According to rev-vdW-DF2, a 4-layer stack of MoS2 in AbA CaC AbA BcB stacking (sites lettered from the bottom, anions in capitals) (remark: not checked against measurements) has an interplanar spacing across the van der Waals gap between layers 1 and 2 from the bottom of 3.020 angstrom, an interplanar spacing across the van der Waals gap between layers 2 and 3 from the bottom of 3.018 angstrom and an interplanar spacing across the van der Waals gap between layers 3 and 4 from the bottom of 3.019 angstrom.
According to rev-vdW-DF2, a 5-layer stack of BN in Ab Bc Ab Bc Cb stacking (stacking listed bottom to top, anions in uppercase) (remark: not checked against measurements) has an interplanar spacing across the van der Waals gap between layers 1 and 2 from the bottom of 3.272 angstrom, an interplanar spacing across the van der Waals gap between layers 2 and 3 from the bottom of 3.258 angstrom, an interplanar spacing across the van der Waals gap between layers 3 and 4 from the bottom of 3.259 angstrom and an interplanar spacing across the van der Waals gap between layers 4 and 5 from the bottom of 3.289 angstrom.
According to optB86b-vdW, a 5-layer stack of WSe2 in AbA BaB CbC BcB CbC stacking (sites lettered from the bottom, anions in capitals) (remark: not checked against measurements) has an interplanar spacing across the van der Waals gap between layers 1 and 2 from the bottom of 3.188 angstrom, an interplanar spacing across the van der Waals gap between layers 2 and 3 from the bottom of 3.199 angstrom, an interplanar spacing across the van der Waals gap between layers 3 and 4 from the bottom of 3.190 angstrom and an interplanar spacing across the van der Waals gap between layers 4 and 5 from the bottom of 3.189 angstrom.
At the rev-vdW-DF2 level, a 5-layer stack of WS2 in AbA BaB AbA BaB AbA stacking (sites lettered from the bottom, anions in capitals) (remark: not checked against measurements) shows an interplanar spacing across the van der Waals gap between layers 1 and 2 from the bottom of 3.056 angstrom, an interplanar spacing across the van der Waals gap between layers 2 and 3 from the bottom of 3.055 angstrom, an interplanar spacing across the van der Waals gap between layers 3 and 4 from the bottom of 3.055 angstrom and an interplanar spacing across the van der Waals gap between layers 4 and 5 from the bottom of 3.056 angstrom.
At the LDA level, 3L MoSe2/WSe2/WSe2 (bottom → top, AbA CaC AbA) (stacking listed bottom to top, anions in uppercase, layers strained to a common in-plane lattice constant) (remark: not checked against measurements) shows an interplanar spacing across the van der Waals gap between layers 1 and 2 from the bottom of 3.058 angstrom and an interplanar spacing across the van der Waals gap between layers 2 and 3 from the bottom of 3.086 angstrom.